Calculated properties

We ran r2SCAN + Boltzmann transport with a constant mean free path on La₂Ni₃ in Cmce, No. 64 (r2SCAN structure, axes a < c < b) (remark: this method missed its lab check; the mean Hall coefficient's sign depends on the scattering that is assumed; the bands' parts of the mean Hall coefficient nearly cancel, so unequal scattering could change even its sign) and found that its initial slope dρ_H/dB of the ordinary Hall resistivity for B ∥ a at 295 K (negative if electron-like) is -0.643 ×10⁻¹⁰ m³/C, its ordinary RH (B ∥ b, B → 0, 295 K) is 1.62 ×10⁻¹⁰ m³/C, its ordinary Hall resistivity per unit field ρH/B at 295 K for weak B along c (negative for electron-like conduction) is -3.24 ×10⁻¹⁰ m³/C and its orientationally averaged weak-field ordinary Hall coefficient at 295 K is -0.755 ×10⁻¹⁰ m³/C. We ran LAK + Boltzmann transport with a constant mean free path on La4Sb3 in I-43d (r2SCAN structure) (remark: the same calculation in r2SCAN missed its lab check; without dispersion, so weakly bound layers or chains may lie too far apart; the mean Hall coefficient's sign depends on the scattering that is assumed) and found that its low-field ordinary Hall constant at 295 K (positive if hole-like) is -2.23 ×10⁻¹⁰ m³/C.